r2SCAN+U predicts that SrCo₃Pd₄O₁₂ (Im3̄, No. 204) has a Sr 4d contribution to N(E_F) in states per eV per Sr atom of 0.021, a Co 3d contribution to N(E_F) in states per eV per Co atom of 0.27, a Pd 4d contribution to N(E_F) in states per eV per Pd atom of 0.69 and an O 2p contribution to N(E_F) in states per eV per O atom of 0.23. r2SCAN gives ThPuP2 (R-3m) a Th 6d contribution to N(E_F) in states per eV per Th atom of 0.13, a Th 5f contribution to N(E_F) in states per eV per Th atom of 0.097, a Pu 6d contribution to N(E_F) in states per eV per Pu atom of 0.17, a Pu 5f contribution to N(E_F) in states per eV per Pu atom of 0.40 and a P 3p contribution to N(E_F) in states per eV per P atom of 0.040.